DFT results

Calculations on trigonal HgSiSe [P3m1, #156] with PBEsol (remark: doubtful) yield a calculated density of 7.968 g cm⁻³ and a unit-cell parameter c of 5.498 Å. Calculations on orthorhombic Ca4AgTiN2 [Amm2, #38] with LDA yield a net spin moment of 0.36 μB/atom. With rev-vdW-DF2, we obtain for orthorhombic ordered W0.5Mo0.5S2 [Amm2, #38] an atomic volume of 18.2 Å³/atom. Calculations on cubic Ru2FeAl [Fm-3m, #225] (-0.8% equibiaxial strain in (110)) with HISS (remark: not the ground state) yield a calculated VBM–CBM gap of 0.00 eV. Calculations on tetragonal Ti5Co4Pt [P4/mmm, #123] with SevenNet-l3i5 (machine-learned potential) (remark: without LO-TO splitting) yield an ω_max(Γ) of 223 cm⁻¹. Calculations on trigonal ordered SrCd0.5Zn0.5OS [P3m1, #156] (at the lattice parameters of Ba2CdZnO2S2) with HSEsol yield a calculated smallest direct gap of 2.756 eV. Calculations on monoclinic Ga2Al3BAs6 [Cm, #8] with AM05 (remark: doubtful: it includes the strain energy of another functional's geometry) yield a formation enthalpy of -0.21 eV/atom. Calculations on cubic Cr4AgZnSe8 [F-43m, #216] with PET-OMat-S (machine-learned potential) yield a formation enthalpy of -0.52 eV/atom.